First-principles data

Calculations on a free-standing (-111) film of 6 cation layers cut from monoclinic (P21/c) Hf0.5Zr0.5O2 (Hf and Zr in alternate planes, bare, doped with 1 Mg for Hf and 1 O vacancy per 44 Å² cell, dopants in the second cation layer) with PBEsol on r2SCAN+rVV10 geometries (remark: not checked against measurements; includes a move of the O vacancy to the surface) yield a Mg solution energy with rocksalt MgO as source and monoclinic HfO2 as sink of 1.230 eV per Mg and a ΔE_vac(doped) − ΔE_vac(undoped) with ΔE_vac taken as dopant-side face minus far face of -0.65 eV.